Calculated properties

Formula	System	Method	Remark	Number of antimony vacancies remaining	Number of tellurium vacancies remaining
Sb2Te3	recoiling Sb atom, tetradymite structure, bonded to 6 Te, 140-atom cell at 0 K, at r2SCAN+rVV10's lattice, kicked along [-0.38 -0.62 1 0.15], 31° from pointing at a bonded neighbour, on a line that passes 1.5 Å from the Te atom 2.6 Å ahead, one trajectory after a recoil of 7.57 eV	r2SCAN molecular dynamics	an atom ends near the limit at which its site counts as vacant	1	0.00